Calculated properties

DFT-HSE06 predicts that a technetium dopant on a gallium site in zinc-blende GaP (charge -1, spin 1/2, about C3v symmetry, nucleus: P with 4 Ga at 2.35 to 2.36 Å, 5.88 Å from the atom with the most spin, mean of 3 alike) (remark: the isotropic part lacks core polarization) has an isotropic ³¹P hyperfine coupling constant of 49.7 MHz and an axial hyperfine parameter b of phosphorus-31 (with A∥ = a + 2b) of 2.02 MHz.

PBEsol on HSE06 geometries gives the phosphorus-phosphorus pair (PSi–PSi) in HfO₄Si (#141) (charge -1, spin 1/2, about C1 symmetry, nucleus: P with 3 O at 1.55 to 1.58 Å and 1 P at 2.23 Å, part of the defect, 2.23 Å from the atom with the most spin) (remark: this charge is never the stable one; the isotropic part lacks core polarization; in a test radical the isotropic part was over 25% off the all-electron value) an isotropic ³¹P hyperfine coupling constant of 558 MHz and an axial hyperfine parameter b of phosphorus-31 (with A∥ = a + 2b) of 24.6 MHz.

PBEsol on HSE06 geometries gives the nitrogen-vacancy pair (NP–VIn) in InP (charge -2, spin 1/2, about Cs symmetry, nucleus: P with 4 In at 2.56 to 2.58 Å, 4.04 Å from the atom with the most spin) (remark: the isotropic part lacks core polarization; in a test radical the isotropic part was over 25% off the all-electron value) an isotropic ³¹P hyperfine coupling constant of 29.5 MHz and an axial hyperfine parameter b of phosphorus-31 (with A∥ = a + 2b) of 16.9 MHz.

DD-PBE0 on HSE06 geometries predicts that the phosphorus-phosphorus pair (PN–PN) in GaN (charge +1, spin 1/2, about Cs symmetry, nucleus: P with 4 Ga at 2.23 to 2.29 Å, part of the defect and with the most spin, mean of 2 alike) (remark: this charge is never the stable one; the isotropic part lacks core polarization) has an isotropic ³¹P hyperfine coupling constant of 143 MHz and an axial hyperfine parameter b of phosphorus-31 (with A∥ = a + 2b) of 117 MHz.